Simulation summary

Re on Hf's site in monoclinic HfO2 (P21/c) (net spin 1 μB at charge -2 and 0 μB at charge -3, in a metastable form at charge -2) was studied in r2SCAN (remark: one charge is never the lowest (negative U); the host also self-traps holes; such values missed their lab check), where its full width at half maximum of the emission band at 0 K for hole capture at charge -3 equals 0.47 eV. the bond scission of adsorbed Al(CH₃)₃Cl that gives Al(CH₃)₃* and Cl* on rhodium (111) was studied in r2SCAN+rVV10//rev-vdW-DF2 (remark: the same calculation in rev-vdW-DF2 missed its lab check; a pose with a barely broken bond is lower; an earlier saddle may be higher; the saddle is mainly another motion than the bond's breaking; the slab's lower magnetic state isn't used; further bonds break past the saddle), where its activation energy from the adsorbed reactant equals 0.33 eV. An O atom (bonded to 4 In at 2.14 to 2.21 Å) in amorphous In-Ga-Zn oxide (In:Ga:Zn = 3:1:1) (defect-free, quenched sample 4) was studied in r2SCAN (remark: such values missed their lab check; a learned potential made the glass), where its ¹⁷O QCC (C_Q) equals 2.20 MHz and its asymmetry parameter η of the electric field gradient tensor equals 0.61. Within r2SCAN + SOC, Lu₂Ni₁₂P₇ (P6̄) (at the r2SCAN equilibrium geometry) is found to have an a-axis ρ₀λ figure of merit in the constant-mean-free-path approximation of 60.4 ×10⁻¹⁶ Ω m², a resistivity–mean free path product for transport along c, constant-λ approximation of 13.8 ×10⁻¹⁶ Ω m² and a ρ0λ from the directionally averaged conductivity in the constant-mean-free-path approximation of 28.5 ×10⁻¹⁶ Ω m².